Crystal  Case  Method  Remark  Result
Si(OCH3)(OSiH3)3(aq) + H3PO4(aq) → Si(OCH3)(OSiH3)2(OP(O)(OH)2)(aq) + SiH3(OH)(aq)  1 M in pure H2O, no dissociation, no explicit solvent waters  r²SCAN-D4/SMD//B3LYP-D4  checked against only a few measurements  free-energy change ΔG from reactants to products at 25 °C 8.7 kJ/mol
reaction Si(OH)3(OS(O)2(OH)) + H2O2 → H2SO4 + Si(OH)3(OOH) in aqueous solution  1 M in pure H2O, no dissociation, no explicit solvent waters  LC-ωPBE-D3(BJ)/SMD//B3LYP-D4  checked against only a few measurements  free-energy change ΔG from reactants to products at 25 °C 13.2 kJ/mol
the aqueous reaction HF + GeF2(OH)(SiH3) → GeF3(OH) + SiH4  undissociated molecules at 1 mol/L in pure water, no explicit solvent  LC-ωPBE-D3(BJ)/SMD//B3LYP-D4  checked against only a few measurements; the continuum hydrates HF too weakly  free-energy change ΔG from reactants to products at 25 °C -9.3 kJ/mol
the aqueous reaction H2O2 + AlCl2(PH2)(H2O) → H2O + AlCl2(OPH2)(H2O)  undissociated molecules at 1 mol/L in pure water, no explicit solvent  LC-ωPBE-D3(BJ)/SMD//B3LYP-D4  checked against only a few measurements  free-energy change ΔG from reactants to products at 25 °C -400.5 kJ/mol
reaction of SiH(CH3)3 with HF in water to give SiF(CH3)3 and H2  1 M in pure H2O, no dissociation, no explicit solvent waters  PBE0-D3(BJ)/SMD//B3LYP-D4  checked against only a few measurements; the continuum hydrates HF too weakly  free-energy change ΔG from reactants to products at 25 °C -112.9 kJ/mol
aqueous reaction HOOCCOOH + Mo(O)2(OH)(OMo(O)2(OH)) → Mo(O)2(OH)(OC(O)(C(O)(OH))) + Mo(O)2(OH)2  1 M in pure H2O, no dissociation, no explicit solvent waters  LC-ωPBE-D3(BJ)/SMD//B3LYP-D4  checked against only a few measurements  free-energy change ΔG from reactants to products at 25 °C 31.0 kJ/mol
reaction of HCl with Zr(OH)(OSiH3)3 in water to give SiH3(OH) and ZrCl(OH)(OSiH3)2  1 M in pure H2O, no dissociation, no explicit solvent waters  PBE0-D3(BJ)/SMD//B3LYP-D4  checked against only a few measurements  free-energy change ΔG from reactants to products at 25 °C -23.3 kJ/mol
reaction Si(OH)3(OP(O)(OH)2) + H2O2 → H3PO4 + Si(OH)3(OOH) in aqueous solution  1 M in pure H2O, no dissociation, no explicit solvent waters  ωB97M-V/SMD//B3LYP-D4  checked against only a few measurements  free-energy change ΔG from reactants to products at 25 °C 16.4 kJ/mol; electronic energy of reaction 26.0 kJ/mol